Simulation summary

According to HSEsol, MgZn2S2Se (P3m1) has a calculated band gap of 2.67 eV.
According to r2SCAN, a sheet of BiSSbTe2 (biaxial in-plane strain ε = +4.5%) has a calculated band gap of 0.55 eV.
According to WC, a sheet of AgGaSSe (on the lattice of InGaSSe) has a calculated band gap of 0.00 eV.
At the HSE06@PBE level, Mg2CdZnO4 (P3m1) (P3m1 order with 20% unlike pairs) shows a calculated band gap of 2.10 eV.
According to PBEsol, Ga2InP3 (P3m1, no. 156) (-0.75% (0001) biaxial strain) has a calculated band gap of 0.96 eV.
According to WC, wurtzite OZn (uniaxially strained by +1% along [11-20]) has a calculated band gap of 0.58 eV. As measured, unstrained OZn (wurtzite, P63mc) has a band gap of 3.2 eV.
According to LDA, zeta phase FeZn13 (-1% (001) biaxial strain) has a calculated band gap of 0.00 eV.
At the RPBE level, NbO8Ti2W (Pm, no. 6) (under biaxial strain of -1.5% in the (001) plane, other dimensions fixed) shows a calculated band gap of 0.00 eV.